Calculated properties

compound; case; method; remark; log10[k₊ (s⁻¹)] for the forward reaction at 250 °C
a-Al2O3 with a surface OH coverage of 7.2 per nm²; "reaction C4H7O2* + H* → C3H8 + CO2* at a full inhibitor layer of butanoic acid (bound by nPrCOOH + OH* → C4H7O2* + H2O; 4.5 per nm²), 1.11 nm² cell"; transition-state theory on ωB97M-V//r²SCAN+rVV10; "r2SCAN+rVV10 missed its lab check on layers' densities and losses; one patch of a glass that a learned potential made; the slab has a lower form; with estimated vibrations"; -13.6
a-HfO2 with a surface OH coverage of 6.7 per nm²; "reaction C3H7O* → C3H6 + O* + H* at a full inhibitor layer of isopropanol (bound by iPrOH + OH* → C3H7O* + H2O; 5.0 per nm²), 1.19 nm² cell"; transition-state theory on ωB97M-V//r²SCAN+rVV10; "r2SCAN+rVV10 missed its lab check on layers' densities and losses; a lower path may exist; one patch of a glass that a learned potential made; with estimated vibrations"; -7.6
a-Si3N4 surface bearing 4.3 NH2 groups and 4.3 NH groups per nm²; "reaction C2H5S2* + H* → ethanedithiol at a full inhibitor layer of 1,2-ethanedithiol (bound by ethanedithiol + NH2* → C2H5S2* + NH3; 3.4 per nm²), 1.16 nm² cell"; transition-state theory on rev-vdW-DF2//r²SCAN+rVV10; "r2SCAN+rVV10 missed its lab check on layers' densities and losses; a lower path may exist; its edge-sharing tetrahedra may be unusually reactive; one patch of a glass that a learned potential made; the products lie above the transition state; the reference surface relaxed to a lower form; the slab has a lower form; with estimated vibrations"; -8.3